{"formula": "Ag2GeSTe2", "sg": "Cmc2_1", "xc": "DFT-HSE06", "length of lattice vector a [Å]": 13.30, "b-axis length [Å]": 7.443, "c [Å]": 6.817, "ρ [g/cm3]": 5.668, "mean NN distance [Å]": 2.475, "average distance d_avg from Ge to the 4 nearest atoms [Å]": 2.448}